{"compound": "amorphous indium-gallium oxide (1:2 In:Ga)", "system": "In atom (neighbours O at 2.10, 2.14, 2.16, 2.18, 2.19 and 2.27 Å; nearest metal Ga at 3.10 Å; 3.06 Å from the defect) at interstitial H (charge +1; as a hydroxyl; nearest metals Ga at 2.4 Å, Ga at 2.5 Å, In at 2.6 Å, In at 2.9 Å and In at 3.1 Å)", "method": "LAK ΔSCF on r2SCAN geometries", "remark": "not checked against measurements; a learned potential made the glass; without the cell's charged background, about 0.2 eV higher per unit of positive charge", "ΔBE(In 3d) relative to the In mean in the defect-free film [eV]": -0.16}
{"compound": "Ti at the Cu/TiN coincidence interface (Cu(111) ∥ TiN(111), Ti-terminated)", "system": "interfacial solute density of one atom per 0.66 nm², 4:3 surface cells in coincidence at 30°, TiN side strained by -2.4% and -2.4%", "method": "DFT (r2SCAN)", "remark": "not checked against measurements; an idealized interface, with no sites tried inside the TiN; the conductor would break within itself first", "solute free-surface segregation energy, Cu fracture surface vs bulk Cu substitutional site (negative if favourable) [eV]": -0.02}
{"compound": "O vacancy in the vicinity of the a-InGaZnO4/a-SiO2 interface (model no. 2)", "system": "2.3 Å into the amorphous InGaZnO4 from interface 1, total charge 0, reaction: the O vacancy + H2 → 2 H on its cations", "method": "HISS", "remark": "one path at one site in one model; not checked against measurements", "forward activation energy [eV]": 1.02, "reverse reaction barrier [eV]": 1.92, "energy of the final state relative to the initial state [eV]": -0.90}
{"compound": "clean Ru(0001) surface", "system": "tetrakis(dimethylamido)hafnium adsorbed, surface cell area 1.01 nm²", "method": "optB88-vdW//r2SCAN+rVV10", "remark": "not checked against measurements; crowded by its periodic images", "molecular adsorption energy, E(surface + molecule) − E(surface) − E(molecule) [eV]": -3.21}
{"compound": "Br-terminated Si(100)-(2×1), one Br per dimer atom", "system": "etch step (*Si)2(*SiBr)SiBr + Br(g) → (*Si)2SiBr2 + *SiBr• (Br• breaking the Si-Si dimer bond), 1.18 nm² supercell", "method": "HSE06-D3(BJ)//r2SCAN+rVV10", "remark": "not checked against measurements; without the halogen atom's spin-orbit coupling", "adsorption energy before reaction (negative if bound) [eV]": -0.30}
{"compound": "Pca21-phase HfO2 doped with 12.5% La and 6.25% Ti (cation-site basis) and containing 3.12% compensating O vacancies (O-site basis)", "system": "stress-free, Hf26La4Ti2O62 SQS supercell, one configuration", "method": "r2SCAN+rVV10", "remark": "the polar phase is strongly distorted", "direction-averaged clamped-strain static permittivity": 25.6, "static dielectric constant along the long a axis at fixed strain": 21.8, "κ along b (static, fixed strain)": 26.6, "static dielectric tensor component ε33 at fixed strain, with 3 along the polar axis c": 28.3}
{"compound": "gaseous Si(NEtMe)(OMe)2⁻", "system": "singlet, anion of: (ethylmethylamido)dimethoxosilicon", "method": "ωB97X-D3(BJ)", "ZPE [eV]": 5.292}
{"compound": "amorphous InGaZnO4", "system": "In atom (neighbours O at 2.14, 2.16, 2.31 and 2.43 Å; nearest metal Zn at 3.01 Å; 2.47 Å from the defect) with the most spin in its sphere at an O vacancy holding one H (charge 0; as H on metal; the missing O was bonded to 1 In, 1 Ga and 1 Zn; nearest metals Ga at 1.8 Å, Zn at 2.1 Å, In at 2.5 Å, Zn at 2.7 Å and Zn at 3.2 Å)", "method": "DFT (r2SCAN)", "remark": "a learned potential made the glass; it may ionize in a larger cell; this form is never the stable one in HSE06", "s contribution to the local spin moment in the PAW sphere [electrons]": 0.178, "p-orbital spin population in the atom's PAW sphere [electrons]": 0.056, "net spin of d character in the atom's projector augmented-wave sphere [electrons]": 0.004}
{"compound": "SiOCH, modeled as methylated amorphous SiO2 with 2.8 Si-CH3 and 1.4 OH per nm²", "system": "reaction OH* + BuSH → SBu* + H2O (BuSH = butanethiol), A = 1.45 nm², P = 10 Pa", "method": "transition-state theory on HSE06-D3(BJ)//r2SCAN+rVV10", "remark": "r2SCAN+rVV10 missed its lab check on sticking probabilities; one patch of a glass that a learned potential made; the slab may have a lower form; with estimated vibrations", "log₁₀ of the net reaction rate per surface site (s⁻¹) at 150 °C, side reactions ignored": -12.4, "log₁₀ of the net reaction rate per surface site (s⁻¹) at 250 °C, side reactions ignored": -10.3, "log₁₀ of the net reaction rate per surface site (s⁻¹) at 350 °C, side reactions ignored": -8.8, "log₁₀ of the net reaction rate per surface site (s⁻¹) at 450 °C, side reactions ignored": -7.8}
{"compound": "zinc-blende AlSb", "system": "interstitial carbon atom (C_{i})", "method": "hybrid DFT (HSE06)", "remark": "a lower state may be missing; spin-orbit coupling matters here, and is left out; this method missed its lab check", "charge-state transition level (+/0) referenced to the VBM [eV]": 0.21, "charge-state transition level (+/0) under the CBM [eV]": 1.54}
{"compound": "a single Ru adatom on Cu(100) under 1.5% of biaxial compression", "method": "DFT-PBEsol", "remark": "the same calculation in r2SCAN+rVV10 missed its lab check on metal adatoms", "atomic adsorption energy with respect to the isolated atom (negative means binding) [eV]": -4.492}
{"compound": "Ga dangling bond back-bonded to three N atoms near the interface of Si3N4 on the polar faces of Al0.25Ga0.75N", "system": "0.6 Å into the Al0.25Ga0.75N from interface 1, the metal face, (0001), of Al0.25Ga0.75N against Si3N4, total charge 0, reaction: Ga• + H2 → Ga-H + H", "method": "RPBE", "remark": "one path at one site in one model; the released atom ends up bonded, not free; an end point may not be fully relaxed; the path dips below its start; not checked against measurements", "energy of the final state relative to the initial state [eV]": 0.32}
{"compound": "pristine (0001) facet of β-phase Si3N4", "system": "Cl atom (bonded to Al, and to Si of the surface) of intact adsorbed AlMe2Cl, surface concentration Γ = 0.67 nm⁻²", "method": "PBEsol ΔSCF on r2SCAN+rVV10 geometries", "remark": "not checked against measurements; the surface is metastable, as it has a lower form; at best metastable, as a reacted form is lower", "core-level Cl 2p3/2 binding-energy shift (relative to Cl bonded to Al in gaseous AlMe2Cl) [eV]": 1.05}
{"compound": "*CHCHCCCH2CHC + *O → *CCHCH2CCCHC + *OH on Ir(111)", "method": "rev-vdW-DF2", "remark": "a much lower path may exist", "dTS(C-H), breaking bond [Å]": 1.30, "hydrogen-oxygen distance in the activated complex (bond being formed) [Å]": 1.32, "magnitude of the TS imaginary frequency with the slab atoms held fixed [1/cm]": 1415, "net QTAIM charge on the adsorbate in the transition state [e]": -1.28, "E_ZPE(TS) − E_ZPE(IS) [eV]": -0.15}
{"compound": "the aqueous equilibrium [Au(H2O)4]³⁺ ⇌ [Au(OH)(H2O)3]²⁺ + H⁺", "method": "PBE0-D3(BJ)/SMD//B3LYP-D4 with 12 explicit outer waters", "remark": "the same calculation in ωB97M-V/SMD missed its lab check; the method's mean absolute error on like measurements is 2.2 log units", "pK_a at 25 °C": -3.1}
{"compound": "amorphous 2:1:2 indium-gallium-zinc oxide", "system": "Ga atom (neighbours O at 1.82, 1.87, 1.91 and 1.96 Å; nearest metal Zn at 2.85 Å; 2.78 Å from the defect) at an O vacancy (charge +2; the missing O was bonded to 1 In and 2 Ga; nearest metals Ga at 2.6 Å, In at 2.7 Å, Ga at 2.8 Å, Zn at 3.3 Å and Ga at 3.3 Å)", "method": "DFT (r2SCAN)", "remark": "not checked against measurements; a learned potential made the glass; without the cell's charged background, about 0.2 eV higher per unit of positive charge; with the core hole its sign may differ", "initial-state contribution to the Ga 1s binding energy shift from the average over Ga atoms in the defect-free film [eV]": 0.75, "Ga 1s binding energy shift without final-state effects, relative to the same atom in the absence of the defect [eV]": 0.41}
{"compound": "overall reaction TaF5(g) + (13/4) SiH3CH3(g) = TaSi2(s) + (5/4) SiF4(g) + (13/4) H2(g) + (13/4) CH4(g)", "method": "CCSD(T) with measured sublimation enthalpies and rev-vdW-DF2's formation energy of the solid", "enthalpy of reaction at 298 K [eV]": -4.33}
{"compound": "bare RuAl(110)", "system": "removal of one surface atom as Ru(g), 1.00 nm² cell", "method": "r2SCAN+rVV10", "remark": "not checked against measurements; an upper bound; r2SCAN+rVV10's magnetism here may be an artefact", "removal energy at the easiest site found, with any ligands taken from the surface [eV]": 7.37}
{"compound": "N on S's site beside N on S's site in the same plane in free-standing monolayer 2H-WS2", "method": "rev-vdW-DF2", "remark": "such values missed their lab check", "charge-state transition level (−/2−) referenced to the VBM [eV]": 1.97, "charge-state transition level (−/2−) under the CBM [eV]": -0.11, "vacuum-referenced (-1/-2) charge transition level [eV]": -3.95}
{"compound": "free-standing (110) slab of polar orthorhombic (Pca21) HfO2 with 6 cation layers", "system": "bulk polarization along c, pristine surfaces", "method": "r2SCAN+rVV10", "remark": "not checked against measurements", "mean bond length of surface oxygen with 2 cation neighbours [Å]": 2.00, "average net atomic charge (Bader) of surface oxygen with 2 cation neighbors [e]": -1.26, "mean bond length of surface oxygen with 3 cation neighbours [Å]": 2.10, "average net atomic charge (Bader) of surface oxygen with 3 cation neighbors [e]": -1.31}
{"compound": "Ga2O3 (amorphous)", "system": "Ga atom (bonded to 5 O; to 4 O without the defect; 3.85 Å from the defect) at interstitial H (charge -1; as a hydroxyl; nearest metals Ga at 2.2 Å, Ga at 2.7 Å, Ga at 3.0 Å, Ga at 3.2 Å and Ga at 3.3 Å)", "method": "DFT (r2SCAN)", "remark": "such values missed their lab check; a learned potential made the glass; metals trap two of the electrons, and in HSE06 such forms are almost never as stable as charge +1; includes a lasting rearrangement of the glass", "C_Q (e²qQ/h) of ⁷¹Ga [MHz]": 26.2, "electric field gradient asymmetry parameter": 0.28}
{"compound": "clean Pt(111) surface", "system": "reaction Ru(tmm)(CO)3 → C7H5O3Ru* + H* (by C-H scission; Ru(tmm)(CO)3 = tricarbonyl(trimethylenemethane)ruthenium) at a full inhibitor layer of acetylacetone (enol) (bound by Hacac → C5H7O2* + ½ H2; 2.4 per nm²), A = 1.67 nm², P = 10 Pa", "method": "transition-state theory on r2SCAN+rVV10", "remark": "not checked against measurements; assumes that the H is carried off; with estimated vibrations", "log₁₀ of the net reaction rate per surface site (s⁻¹) at 150 °C, side reactions ignored": -25.8, "log₁₀ of the net reaction rate per surface site (s⁻¹) at 250 °C, side reactions ignored": -21.3, "log₁₀ of the net reaction rate per surface site (s⁻¹) at 350 °C, side reactions ignored": -18.1}
{"compound": "near-interface Si dangling bond backed by three O, SiO2 on Si0.75Ge0.25(110) strained to Si", "system": "4.3 Å into the amorphous SiO2 from interface 2, Fermi level at the VBM of Si0.75Ge0.25, against H2 molecules", "method": "hybrid DFT (HSE06)", "remark": "one site in one model; not checked against measurements", "E_form(q = +1) with respect to the H-passivated site [eV]": 1.41, "E_form(q = 0) with respect to the H-passivated site [eV]": 1.98, "E_form(q = -1) with respect to the H-passivated site [eV]": 3.71}
{"compound": "the Σ19 (532)[-111] symmetric tilt grain boundary in bcc Fe", "method": "DFT (r2SCAN)", "remark": "not checked against measurements; r2SCAN probably overstates its magnetism; may depend on the cell's size", "ideal work of separation referenced to relaxed pristine surfaces [J/m2]": 4.18}
{"compound": "clean Co(0001) surface", "system": "surface Co atom (bonded to H and 9 Co; level with the adsorbate-free surface's top heavy atom; one of 2 alike) beside reacted SiHMe3 (split into C3H9Si (on Co) and H (on Co)), surface concentration Γ = 1.19 nm⁻²", "method": "PBEsol ΔSCF on r2SCAN+rVV10 geometries", "remark": "its lab check passed, but had no case like this; other products may be lower; about the mean of a spin-split line", "Co 2p3/2 chemical shift referenced to the substrate's own Co 2p3/2 line [eV]": -0.17}
{"compound": "wurtzite GaN", "system": "(0001) film at +2% biaxial strain, uniform polarization reversal through the layered hexagonal structure", "method": "DFT-PBEsol", "remark": "not checked against measurements", "energy barrier for polarization reversal [meV per formula unit]": 464.2}
{"compound": "MoN", "space_group": "Pnma", "system": "dissolved Ni, rich limits set by the pure elements or spontaneous vacancies, ignoring other compounds", "method": "optB86b-vdW on r2SCAN geometries", "remark": "not checked against measurements; the perfect host can distort, which makes this less sure; this route is in doubt", "equilibrium Ea for interstitial diffusion from the ground-state site, Mo-rich [eV]": 4.99, "equilibrium Ea for interstitial diffusion from the ground-state site, N-rich [eV]": 6.07}
{"compound": "molecular H2 interstitial defect in amorphous InZnO (In/Zn = 1/1)", "system": "EC − EF = 0 eV, reference: H2(g)", "method": "HSE06 (relaxed in HSE06)", "remark": "a learned potential made the glass; not checked against measurements", "standard deviation of the formation energy across sites next to voids where H2 remains intact (q = 0) [eV]": 0.10}
{"compound": "hexagonal LaPdPb", "space_group": "P-62m", "system": "cell and coordinates from the r²SCAN meta-GGA", "method": "hybrid DFT (HSE06)", "ballistic conductance per unit area across the (0001) plane [×10¹⁵ S/m²]": 0.237, "ballistic conductance per unit area across the (10-10) plane [×10¹⁵ S/m²]": 0.136, "ballistic conductance per unit area across the (11-20) plane [×10¹⁵ S/m²]": 0.136, "ballistic conductance per unit area across the (10-11) plane [×10¹⁵ S/m²]": 0.226}
{"compound": "H2O/freestanding 1L-MoS2 with V_S in the top S plane at a concentration of 1 per 16 sites of that plane", "system": "molecular adsorption, coverage 0.72 nm⁻²", "method": "HSE06-D3//r2SCAN+rVV10", "remark": "not checked against measurements", "binding energy to the surface (negative if bound) [eV]": -0.21}
{"compound": "tetragonal PbTiO3", "space_group": "P4mm", "system": "interstitial F, in the growth that favours it most, with chemical potentials relative to the elements of -3.05 eV for F", "method": "r2SCAN with HSE06 band edges", "remark": "a lower state may be missing; not checked against measurements", "formation energy (charge +3, Fermi level at VBM) [eV]": 1.79, "formation energy (charge -1, Fermi level at VBM) [eV]": 3.47, "defect formation energy E^f for a mid-gap Fermi level [eV]": 1.94}
{"compound": "substitutional Ta at a top-layer Si site of Co/Si-terminated CoSi(100)", "method": "RPBE on rescaled rev-vdW-DF2 geometries", "remark": "the same calculation in rev-vdW-DF2 missed its lab check on pure metals", "E_segr from a like site at 4.4 Å depth to this site (negative if exothermic) [eV]": -0.13}